crystal	space group	system	theory	result
Sr3Sn2Se5	P-1	-	r2SCAN+rVV10	volume 29.7 Å³ per atom
rhombohedral La$_2$NiGeO$_6$(01$\bar{1}$5) surface	R$\bar{3}$	-	r²SCAN	surface energy 1.35 J/m²
Sc2Fe3Al	P63/mmc	(10-13) surface	r²SCAN	surface energy 1.86 J/m²
monoclinic Ba$_2$C$_3$	C2/m	start: r²SCAN	G₀W₀@r2SCAN	least direct gap by G0W0 from r2SCAN 0.87 eV; excess of the least direct gap over the band gap by G0W0 from r2SCAN 0.00 eV